Task: estimate the r²SCAN result for Ce$_{2}$NiGe$_{6}$ (No. 12).
Answer: density ρ 7.12 g cm⁻³, ΔE vs. competing phases 6 meV atom⁻¹, cohesive energy per atom 4.56 eV atom⁻¹ and DOS at the Fermi level 0.37 per eV per atom

Task: estimate the r²SCAN result for Fe2CoBeSi2 (I4/mmm).
Answer: magnetic moment 0.00 Bohr magnetons per atom

Task: estimate the r²SCAN+U fit to orders, mean field result for KMn$_{3}$O$_{4}$ (No. 82) (transition: Curie).
Answer: mean-field Curie temperature from energy mapping 271 K

Task: estimate the r²SCAN+rVV10 result for TlMnCrO$_{4}$ (No. 1).
Answer: ΔE$_{f}$ -1.93 eV atom⁻¹

As measured, LiAlSi2O6 (spodumene, C2/c) has a density of 3.18 g/cm³ (natural gem).
Task: estimate the r²SCAN+rVV10 result for LiAlSi$_{2}$O$_{6}$ (No. 21).
Answer: density ρ 2.39 g cm⁻³, ΔE vs. competing phases 30 meV atom⁻¹ and cohesive energy per atom 6.26 eV atom⁻¹

Q: What does r²SCAN give for W2ReCo (Cmcm)?
A: The maximum atomic magnetic moment μ$_{max}$ is 1.81 μ_B, the saturation magnetic polarisation J$_{s}$ is 0.47 T, the magnitude of the spin polarisation of the Fermi-level density of states is 6 % and the magnetic energy difference ΔE = E$_{other}$ − E$_{FM}$ (lowest-energy other order) is 8 meV per magnetic atom.

Task: estimate the r²SCAN+rVV10 result for Pd3Pb2Te2 (Pmmn).
Answer: ΔE$_{f}$ -0.40 eV atom⁻¹

Task: estimate the GGA-PBE result for SrPdZn (No. 62).
Answer: magnetic moment 0.00 Bohr magnetons per atom

Task: estimate the GGA-PBE result for Heusler Ru$_{2}$HfSn.
Answer: magnetic moment 0.00 Bohr magnetons per atom

Q: What does PBEsol+DMFT at 600 K give for double perovskite Ca$_{2}$FeOsO$_{6}$ (double counting: following, kelvin: 600)?
A: The minimum of the magnetic-ion character at the VBM and at the CBM (DMFT, 0 if gapless or if the gap is set by a wide band) is 0.0 %.

Q: What does r²SCAN+U+rVV10 give for Rb$_{2}$NaMnF$_{6}$ (No. 139)?
A: The density ρ is 4.10 g cm⁻³ and the ΔE vs. competing phases is -47 meV atom⁻¹.

Task: estimate the GGA-PBE result for CsNi2PdS4 (Cmmm).
Answer: magnetic moment 0.12 Bohr magnetons per atom

Task: estimate the r²SCAN result for PbS (No. 11).
Answer: magnetic moment 0.00 Bohr magnetons per atom

Task: estimate the r²SCAN result for LaGa$_{6}$ (No. 125).
Answer: ΔE$_{f}$ -0.41 eV atom⁻¹

Q: What does PET-MAD corrected by r²SCAN, by classical dynamics at 300 K give for CsAlTiO$_{4}$ (No. 216) (temperature: 1200)?
A: The linear thermal expansion coefficient at room temperature from molecular dynamics with a DFT-corrected potential is -2.3 ppm/K.

Task: estimate the TASK result for CaLuAlO$_{4}$ (No. 129).
Answer: calculated energy difference ΔE$_{g}$ between the smallest direct and fundamental band gaps in TASK 0.23 eV